| compound | space group | case | method | remark | result |
|---|---|---|---|---|---|
| Ni2SrSi | Pmmn | (100) facet, 4.0 Å film | PBEsol+DMFT | - | largest lasting moment of a d shell in the paramagnet 0.034 μB; largest instantaneous moment of a d shell 0.907 μB; mass enhancement of the quasiparticles 1.154 |
| Hf4Co2CuRh | P4/mmm | - | PBEsol+DMFT | - | largest lasting moment of a d shell in the paramagnet 0.606 μB; largest instantaneous moment of a d shell 1.542 μB; mass enhancement of the quasiparticles 1.484 |
| Ni2TiNa2S4 | P-1 | platinum at the nickel position, 1 in 6 | PBEsol+DMFT | - | largest lasting moment of a d shell in the paramagnet 0.322 μB; largest instantaneous moment of a d shell 1.501 μB |
| Cr3Hf3AsP2 | P-62m | - | PBEsol+DMFT | - | largest lasting moment of a d shell in the paramagnet 0.421 μB; largest instantaneous moment of a d shell 1.968 μB; mass enhancement of the quasiparticles 1.371 |
| Mn3Cr4Fe3CoSi5 | R3m | - | PBEsol+DMFT | - | largest lasting moment of a d shell in the paramagnet 2.509 μB; largest instantaneous moment of a d shell 2.920 μB |
| Co4Rh | I4/mmm | - | PBEsol+DMFT | - | largest lasting moment of a d shell in the paramagnet 0.776 μB; largest instantaneous moment of a d shell 1.640 μB; mass enhancement of the quasiparticles 2.174 |
| GaPtV | Cmcm | - | PBEsol+DMFT | - | largest lasting moment of a d shell in the paramagnet 1.547 μB; largest instantaneous moment of a d shell 2.371 μB |
| ordered Hf0.5Zr0.25Ti0.25N | R-3m | (11-20) facet, 6.3 Å film | PBEsol+DMFT | - | largest lasting moment of a d shell in the paramagnet 0.172 μB; largest instantaneous moment of a d shell 1.437 μB; mass enhancement of the quasiparticles 1.057 |
| Hf3TiSe8 | P-3m1 | P substituting for Se (site 3 of 4), 1 in 24 | PBEsol+DMFT | - | largest lasting moment of a d shell in the paramagnet 0.000 μB; largest instantaneous moment of a d shell 1.464 μB |
| FeRu4Hf3 | P4/mmm | neutral iron-site vacancy, 32-atom cell | PBEsol+DMFT | - | largest lasting moment of a d shell in the paramagnet 2.913 μB; largest instantaneous moment of a d shell 3.073 μB |
| Co3B2O6 kotoite | - | - | PBEsol+DMFT | not the ground state | largest lasting moment of a d shell in the paramagnet 2.891 μB; largest instantaneous moment of a d shell 2.910 μB |
| Ag2Te3Mo3O16 | C2 | neutral Te interstitial, 24-atom cell | PBEsol+DMFT | - | largest lasting moment of a d shell in the paramagnet 1.746 μB; largest instantaneous moment of a d shell 2.151 μB |
| Co3Fe3Ni | Fmm2 | - | PBEsol+DMFT | - | largest lasting moment of a d shell in the paramagnet 2.072 μB; largest instantaneous moment of a d shell 2.486 μB |
| CoMn2Cr | P4/mmm | (110) facet, 4.0 Å film | PBEsol+DMFT | - | largest lasting moment of a d shell in the paramagnet 2.910 μB; largest instantaneous moment of a d shell 3.263 μB |
| Pd16ON31 | R3 | - | PBEsol+DMFT | - | largest lasting moment of a d shell in the paramagnet 0.033 μB; largest instantaneous moment of a d shell 0.977 μB |
| Mo3VS6Se2 | P3m1 | neutral O interstitial, 36-atom cell | PBEsol+DMFT | - | largest lasting moment of a d shell in the paramagnet 0.542 μB; largest instantaneous moment of a d shell 1.838 μB |